## Sc₂NiPdGa₄ in Amm2
r2SCAN results
E_f: -0.73 eV per atom

## FeZnGe in Pmmm
r2SCAN results
Ge-site Vzz: -17.3 ×10²¹ V/m²
(Vxx − Vyy)/Vzz at the Ge site: 0.67
magnitude of the Ge quadrupole coupling constant: 82.0 MHz
Ge NQR frequency ν_NQR (highest line): 13.2 MHz

## RbHgMnCl5 in C2/c
r2SCAN+U+rVV10 shifted to the HSE06 gap results
refractive index at 589 nm nearly normal to the bc plane: 1.81
refractive index n along [010] at λ = 589 nm: 1.85
refractive index n for 589 nm light polarised at 3° to the c axis: 1.90

## SrCa₂PbBr₈ in P2/m
HSE06 results
calculated min. direct gap: 4.70 eV
calculated band gap with SOC: 3.84 eV
calculated lowest direct bandgap including spin-orbit interaction: 3.91 eV

## Rb₄InU₃O₁₂ in I4/mmm
r2SCAN+U shifted to the HSE06 gap results
RI (long-wavelength limit): 2.04
electronic contribution to the dielectric constant: 4.16
refractive index n (λ = 589 nm): 2.10
νd: 24
direct absorption onset at α = 1 μm⁻¹: 4.26 eV
calculated absorption onset energy minus bandgap: 1.45 eV

## Ba2GeSe in Cmcm
r2SCAN+rVV10 results
imaginary part of the interband dielectric function at 3 eV: 7.3
imaginary part of the interband dielectric function at 5 eV: 4.8

## NbC₂H₆SeCl₅ in Cmc2₁
r2SCAN+rVV10 shifted to the HSE06 gap results
RI (long-wavelength limit): 1.99
electronic contribution to the dielectric constant: 3.97
refractive index n (λ = 589 nm): 2.13
Δn (long-wavelength limit): 0.068
birefringence Δn at 589 nm: 0.091
direct absorption onset at α = 1 μm⁻¹: 2.66 eV

## η-carbide W₄Fe₂C
r2SCAN results
Fe-site Vzz: 0.49 ×10²¹ V/m²
(Vxx − Vyy)/Vzz at the Fe site: 0.00
C-site Vzz: -0.04 ×10²¹ V/m²

## EuMnOS in P63mc
r2SCAN results
distance to the convex hull: 0.0 meV/atom
cohesive energy: 4.99 eV per atom
ρ_calc: 5.62 g/cc

## Rb₂CuCl₄·2H₂O in P4₂/mnm
r2SCAN+U results
NN O–H separation: 0.98 Å
NN Cu–O separation: 1.96 Å
NN H–Cl separation: 2.13 Å
NN Cu–Cl separation: 2.27 Å
NN Rb–Cl separation: 3.38 Å

## Mn₃FeN in Pm3̄m
r2SCAN results
cell volume per atom: 12.0 Å³ per atom

## GaPH₄Cl₄ in I4₁/a
r2SCAN+rVV10 results
electron effective mass: 0.58 mₑ

## CsEuP₄O₁₂ in P2₁/c
r2SCAN results
NN P–O separation: 1.48 Å
NN Eu–O separation: 2.35 Å
NN Cs–O separation: 3.09 Å

## Ca₂PdGa₆ in C2/m
r2SCAN results
ratio of absorption cross-section to particle volume for a small sphere suspended in water at wavelengths of 400 to 700 nm: 13 μm²/μm³
ratio of absorption cross-section to particle volume for a small sphere suspended in water at wavelengths of 700 to 1350 nm: 4.1 μm²/μm³

## VMn₃Co₄ in I4/mmm
r2SCAN results
unscreened free-electron (Drude) plasma energy: 2.46 eV
lowest principal unscreened plasma frequency: 1.98 eV
lowest plasmon excitation energy: 15.70 eV
fraction of incident sunlight absorbed by an opaque specimen: 40 %
visible transmittance T_vis at a film thickness of 10 nm: 15 %
width of the energy range where the principal components of Re ε differ in sign: 0.00 eV

## hafnium dodecaboride (HfB₁₂) in Fm3̄m
r2SCAN results
imaginary part of the interband dielectric function at 0.5 eV: 15
imaginary part of the interband dielectric function at 0.75 eV: 8.7
imaginary part of the interband dielectric function at 1 eV: 7.4
imaginary part of the interband dielectric function at 1.25 eV: 9.1
imaginary part of the interband dielectric function at 1.5 eV: 4.9
imaginary part of the interband dielectric function at 2 eV: 2.3